{"compound": "InNHBr", "space_group": "Pmn21", "method": "HSE06+D3", "energy of formation [eV per atom]": -0.49}
{"compound": "RbKAgSeCl", "space_group": "P4/nmm", "method": "r²SCAN+rVV10", "energy of formation [eV per atom]": -1.35}
{"compound": "AlCs2In2RbSe6", "space_group": "C2, No. 5", "method": "r²SCAN+rVV10", "energy of formation [eV per atom]": -1.19}
{"compound": "Ag3PSe4", "space_group": "Pmn21", "method": "HSE06", "energy of formation [eV per atom]": -0.20}
{"compound": "ordered CuGa0.5Al0.5O2", "space_group": "R-3m, No. 166", "method": "r²SCAN", "energy of formation [eV per atom]": -1.89}
{"compound": "Fe6Ga", "space_group": "R-3m, No. 166", "method": "r²SCAN", "energy of formation [eV per atom]": -0.07}
{"compound": "K2S11", "space_group": "C2, No. 5", "method": "r²SCAN+rVV10", "energy of formation [eV per atom]": -0.34}
{"compound": "C2N3Ti4V", "space_group": "Immm, No. 71", "method": "r²SCAN", "energy of formation [eV per atom]": -1.48}
{"compound": "K2LaCo4Ge4", "space_group": "I4/mmm", "method": "r²SCAN+rVV10", "energy of formation [eV per atom]": -0.25}
{"compound": "In7Ir8K15O30", "space_group": "C2/m, No. 12", "method": "r²SCAN", "energy of formation [eV per atom]": -1.44}
{"compound": "CrO3Sr2", "space_group": "Immm, No. 71", "method": "r²SCAN0", "energy of formation [eV per atom]": -2.76}
{"compound": "GaHgSr2", "space_group": "Fm-3m, No. 225", "method": "r²SCAN", "energy of formation [eV per atom]": -0.49}
{"compound": "Ti5ZnSb3", "space_group": "P63/mcm", "method": "PBEsol", "energy of formation [eV per atom]": -0.59}
{"compound": "PdSnTe4", "space_group": "P2/m, No. 10", "method": "r²SCAN+rVV10", "energy of formation [eV per atom]": -0.25}
{"compound": "LiTh2N3", "space_group": "Immm", "method": "PBEsol", "energy of formation [eV per atom]": -1.40}
{"compound": "Ca16Cu31O64Y", "space_group": "P1, No. 1", "method": "r²SCAN+U", "energy of formation [eV per atom]": -1.53}